First-principles data

We ran RPA@r2SCAN on KZnP [P-6m2] and found that its formation energy is -0.56 eV per atom. When FePt3 [R-3m, no. 166] is calculated with DFT (PBEsol), the C12 is 188.6 GPa, the C13 is 167.8 GPa, the C33 is 399.8 GPa, the C44 is 59.14 GPa, the largest local spin magnetic moment μ_spin is 2.945 μB and the Poisson's ratio (Voigt–Reuss–Hill average) is 0.344. In experiments on FePt3 (Cu3Au type, Pm-3m), the ordered moment is 3.3 μB (for Fe, 0 K, saturation moment). We ran DFT (LDA) on TiTaRe2Mo2 [Imm2, no. 44] (pressurized to 5 GPa) and found that its N(E) within ~0.2 eV of EF is 1.121 states/eV per atom. When CGe2Si5 [Pmm2, no. 25] is calculated with DFT (PBEsol), the calculated bandgap is 0.00 eV.